With SG4, we obtain for PbSn$_{2}$C (I$\bar{4}$2d) a volume of 24.3 Å³/atom.